crystal & space group & case & theory & result \\
\hline
La$_{2}$NiCuGe$_{2}$ & P$\bar{6}$m2 & - & HISS+SOC & near-Fermi-level density of states (DOS, window half-width ≈ 0.2 eV) 0.324 states/eV per atom \\
Ti4O & Pm-3m & on the lattice of Zr4O & r2SCAN+rVV10 & near-Fermi-level density of states (DOS, window half-width ≈ 0.2 eV) 0.846 states/eV per atom \\
PdRh$_{2}$Zn & I$\bar{4}$m2 & - & SCAN+rVV10 & near-Fermi-level density of states (DOS, window half-width ≈ 0.2 eV) 0.894 states/eV per atom; average electron speed at the Fermi level 2.419 10⁵ m/s \\
BaCd2Sb & P4mm & - & HSE06 & near-Fermi-level density of states (DOS, window half-width ≈ 0.2 eV) 0.433 states/eV per atom; average electron speed at the Fermi level 5.068 10⁵ m/s; C$_{11}$ 63.51 GPa; C$_{12}$ 14.29 GPa; C$_{13}$ 18.85 GPa; C$_{33}$ 42.45 GPa \\
Ba$_{2}$Zn$_{2}$SiPb & P$\bar{6}$m2 & shear strain of +2.25% between the [1$\bar{1}$00] and [11$\bar{2}$0] directions & N12 & near-Fermi-level density of states (DOS, window half-width ≈ 0.2 eV) 0.414 states/eV per atom; energy relative to the unstrained structure 1.103 meV per atom; shear stress component 0.550 GPa \\
Ta$_{5}$W & P$\bar{3}$m1 & 16 GPa & PBEsol & near-Fermi-level density of states (DOS, window half-width ≈ 0.2 eV) 1.009 states/eV per atom \\
Sn$_{2}$Ge$_{3}$C & P3m1 & under biaxial strain of -1.2% in the (10$\bar{1}$0) plane & PBEsol & near-Fermi-level density of states (DOS, window half-width ≈ 0.2 eV) 0.131 states/eV per atom; energy relative to the unstrained structure 3.055 meV per atom; avg. in-plane stress (+ = tension) -1.842 GPa \\
TiMnCoSn & F$\bar{4}$3m & under biaxial strain of +3% in the (001) plane & r2SCAN & near-Fermi-level density of states (DOS, window half-width ≈ 0.2 eV) 0.127 states/eV per atom; energy relative to the unstrained structure 27.57 meV per atom; avg. in-plane stress (+ = tension) 10.33 GPa \\